Computed values

Crystal & Symmetry & Functional & Result \\
\hline
As1 Ba2 Ga1 Te5 & Pnma & r2SCAN+rVV10 & average Bader charge of Ba 1.43 e; average Bader charge of Ga 0.62 e; average Bader charge of As 0.13 e; average Bader charge of Te -0.72 e \\
Cu1 Dy2 Rb1 Se4 & Cmcm & r2SCAN+rVV10 & average Bader charge of Rb 0.79 e; average Bader charge of Dy 1.88 e; average Bader charge of Cu 0.34 e; average Bader charge of Se -1.22 e \\
Zr4PdGe & P4/mcc & DFT-r2SCAN & average Bader charge of Zr 0.81 e; average Bader charge of Pd -1.61 e; average Bader charge of Ge -1.62 e \\
Cr1 Ir5 Ru2 & Fmm2 & DFT-r2SCAN & average Bader charge of Cr 1.10 e; average Bader charge of Ru 0.23 e; average Bader charge of Ir -0.31 e \\
antiperovskite Mg3BiN & - & DFT-r2SCAN & average Bader charge of Mg 1.65 e; average Bader charge of Bi -2.43 e; average Bader charge of N -2.53 e \\
Al1 Li1 Pd1 Sc1 & F-43m & DFT-r2SCAN & average Bader charge of Li 0.82 e; average Bader charge of Sc 1.52 e; average Bader charge of Pd -2.62 e; average Bader charge of Al 0.28 e \\
Fr1 H2 K1 & R-3m & r2SCAN+rVV10 & average Bader charge of Fr 0.74 e; average Bader charge of K 0.80 e; average Bader charge of H -0.77 e \\
NaCl-type CuBr & - & DFT-r2SCAN & average Bader charge of Cu 0.59 e; average Bader charge of Br -0.59 e \\